Computed values

| Formula | Symmetry | Case | Functional | Remark | Result |
|---|---|---|---|---|---|
| beta-Si3N4 | P63/m | interstitial Fe, net spin 3 μB at charge -1 and 2 μB at charge -2, in a metastable form at charge -2 | hybrid DFT (HSE06) | - | E(-1/-2) - E_VBM 5.12 eV; E_CBM - E(-1/-2) 0.65 eV |
| alpha-tin(II) oxide | P4/nmm | interstitial Ru | hybrid DFT (HSE06) | an unsure finite-size correction; a lower state may be missing; less sure for a partly filled d or f shell; a charge may not be stable; this method missed its lab check | E(+2/+1) - E_VBM 0.16 eV; E_CBM - E(+2/+1) 0.19 eV; E(+1/0) - E_VBM 0.30 eV; E_CBM - E(+1/0) 0.04 eV |
| monoclinic indium gallium zinc oxide | P2/m | missing Zn atom, ordered cations, spin moment of 0 μB in the 0 charge state and 1 μB in the -1 charge state, with the 0 state in a metastable geometry | DD-r²SCAN | one charge is never the lowest (negative U); may be a broken-symmetry spin state | E(0/-1) - E_VBM 1.37 eV; E_CBM - E(0/-1) 2.71 eV |
| GeSi3 | P-4m2 | Cr on Si's site, an ordered alloy, on the 2g site with 2 Si + 2 Ge neighbours at a mean 2.38 Å | hybrid DFT (HSE06) | less sure for a partly filled d or f shell; this method missed its lab check | E(0/-1) - E_VBM 0.74 eV; E_CBM - E(0/-1) 0.19 eV |
| wurtzite aluminium nitride | - | interstitial Ag | DD-RSH-CAM | a lower state may be missing; less sure for a partly filled d or f shell; a charge may not be stable; this method missed its lab check | E(+3/+2) - E_VBM 0.23 eV; E_CBM - E(+3/+2) 6.17 eV; E(+1/0) - E_VBM 5.63 eV; E_CBM - E(+1/0) 0.76 eV; E(0/-1) - E_VBM 5.67 eV; E_CBM - E(0/-1) 0.72 eV |
| monoclinic YAl₃N₄ | Cm | interstitial Ni, chemically ordered alloy | G₀W₀@r²SCAN + r²SCAN relaxation energies | a lower state may be missing; less sure for a partly filled d or f shell; the host's gap may be too narrow; not converged with the cell's size; not checked against measurements | E(+1/0) - E_VBM 2.12 eV |
| 4H-carborundum | - | missing C atom paired with a missing Si atom, at the hexagonal Si site and the quasi-cubic C site, total magnetic moment 2 μB (charge 0) and 1 μB (charge -1), metastable state of charge -1 | hybrid DFT (HSE06) | the spin is unsure | E(0/-1) - E_VBM 2.00 eV; E_CBM - E(0/-1) 1.14 eV |
| cubic boron nitride | F4̄3m | N interstitial, most stable geometry for each charge state | hybrid DFT (HSE06) | not checked against measurements | E(0/-1) - E_VBM 3.37 eV; pressure coefficient of the (0/-1) transition level relative to the valence band maximum 6 meV/GPa; linear pressure coefficient of E_CBM − ε(0/-1) -2 meV/GPa |
| α-aluminum(III) oxide | R3̄c | B substitutional on O | hybrid DFT (HSE06) | the host's gap may be too narrow | E(+3/+2) - E_VBM 3.53 eV; E_CBM - E(+3/+2) 4.58 eV; E(+2/+1) - E_VBM 4.27 eV; E_CBM - E(+2/+1) 3.84 eV; E(-1/-2) - E_VBM 6.15 eV; E_CBM - E(-1/-2) 1.96 eV |
| alpha-gallium sesquioxide | R3̄c | B substitutional on O | r²SCAN with HSE06 band edges | a lower state may be missing; the host's gap may be too narrow | E(+1/-1) - E_VBM 4.30 eV; E_CBM - E(+1/-1) 0.34 eV |
| wurtzite GaN | P63mc | F on N's site | G₀W₀@r²SCAN + r²SCAN relaxation energies | the host's gap may be too narrow; not converged with the cell's size; not checked against measurements | E(+2/0) - E_VBM 2.85 eV |
| alpha-aluminium trifluoride | R3̄c | interstitial C | G₀W₀@r²SCAN + r²SCAN relaxation energies | a lower state may be missing; the host's gap may be too narrow; not converged with the cell's size; not checked against measurements | E(+1/0) - E_VBM 6.19 eV; E(0/-1) - E_VBM 9.25 eV; E(-1/-2) - E_VBM 12.11 eV |